Simulation summary

Crystal & Symmetry & Case & Functional & Remark & Result \\
\hline
Ga₄Al₂PSb₅ & P3m1, No. 156 & - & r²SCAN & doubtful: the gap is so narrow that the bands may be inverted & electron effective mass m* 0.15 m_0 \\
CaCu2Sn2 & C2/m & on the lattice of SrCu2Sn2 & HSE & - & computed energy gap 0.00 eV \\
O & Cmcm, No. 63 & at 3 GPa & LDA & without LO-TO splitting & highest optical phonon frequency at Γ 1615 cm^-1 \\
Na₂SrS₂ (sodium strontium sulfide) & P-3m1, No. 164 & - & WC & - & mean atomic volume 24.5 Å³ per atom \\
Hf-Nb-Fe compound HfNbFe & Imma, No. 74 & - & LAK & doubtful: it includes the strain energy of another functional's geometry & formation energy per atom 0.22 eV/atom \\
CdSb₂ (cadmium antimonide) & Pna2₁, No. 33 & - & GGA-PBEsol & - & electron effective mass m* 0.11 m_0 \\
CaCdOTe & P6₃mc, No. 186 & - & SG4 & - & lowest zone-center optical phonon frequency (negative if imaginary) 39.18 cm^-1 \\
Pb₄Sn₂S₂Te₃Se & C2, No. 5 & - & r²SCAN & doubtful: the cell and its end members may not have kept one structure & Pb₂SnSSe₂–Pb₂SnSTe₂ mixing energy (Imm2 endmembers as reference) 6.638 meV per atom \\